DFT results

Calculations on EuDyCuS₃ (Pnma, No. 62) with DFT-r2SCAN yield an electrons per atom (filled shells, S 3p) of 4.7 and a band centre from the valence band top (filled shells, S 3p) of -4.29 eV. With DFT-r2SCAN, we obtain for Ca₂LaIn₉ (P4/mmm, No. 123) (remark: metallic, and in good metals electrons carry most of the heat) a bulk over shear modulus of 1.74, a longitudinal sound speed of 3.52 km/s, a transverse sound speed of 2.01 km/s, a mean sound speed of 2.23 km/s, a Debye temperature of 224 K and a minimum lattice thermal conductivity of 0.48 W/(m K). With DFT-r2SCAN, we obtain for YNi₂Ga₃ (P6/mmm, No. 191) a permittivity at 633 nm (ε1) of 1.6 and a permittivity at 633 nm (ε2) of 19. Calculations on VCr₃Al (Cm, No. 8) with DFT-r2SCAN yield a largest spin moment within a sphere of 2.43 μB. Calculations on Nb₆VW₂ (C2/m, No. 12) with DFT-r2SCAN yield a theoretical band gap of 0.00 eV. Calculations on NaCrGe₂Cl₈ (P1̄, No. 2) with r2SCAN+U+rVV10 yield an energy above hull of 52 meV/atom and a density of 2.87 g/cm³. With DFT-r2SCAN, we obtain for CrNiRuGa (F4̄3m, No. 216) a magnetisation of 0.69 T and a spin polarisation at Fermi level of 91 %. With r2SCAN+rVV10, we obtain for C12H12HoNaO12 (C2221) (remark: 4f levels left out) a theoretical band gap of 3.04 eV. Calculations on K₃Ac₂NpSe₆ (C2/m, No. 12) with r2SCAN+rVV10 shifted to the HSE06 gap yield a refractive index at long wavelengths of 2.17, an electronic permittivity of 4.69, a refractive index at 589 nm of 2.29, a birefringence at long wavelengths of 0.146, a birefringence at 589 nm of 0.217 and an onset of direct absorption at 1 per μm of 2.65 eV. With DFT-r2SCAN, we obtain for Ac(NO₃)₂Br (C2/c, No. 15) an electrons per atom (filled shells, Br 4p) of 5.4, a band centre from the valence band top (filled shells, Br 4p) of -0.43 eV, an electrons per atom (filled shells, O 2p) of 4.4 and a band centre from the valence band top (filled shells, O 2p) of -3.73 eV. With DFT-r2SCAN, we obtain for MoFe₄Ru (F4̄3m, No. 216) a plasma frequency of 2.93 eV, a rms Fermi velocity of 2.01 ×10⁵ m/s, a resistivity times mean free path of 15.1 ×10⁻¹⁶ Ω m² and a spin polarisation of current of 60 %. With DFT-r2SCAN, we obtain for Hf2Au6Ga (C2/m) a mean Bader charge (Hf) of 1.90 e, a mean Bader charge (Au) of -0.74 e and a mean Bader charge (Ga) of 0.63 e.